At the r²SCAN+rVV10 level, an N atom (bonded to 3 C, and to Zr of the surface) of intact adsorbed NMe3 on clean m-ZrO2(-111) (coverage 0.75 per nm²) shows a length of the shortest nitrogen–carbon bond of 1.47 angstrom, a largest bond length d(N–C) of 1.48 angstrom, an adsorbate–surface N–Zr bond length of 2.53 angstrom and a z coordinate relative to the highest non-hydrogen atom of the slab without adsorbate of 1.2 angstrom.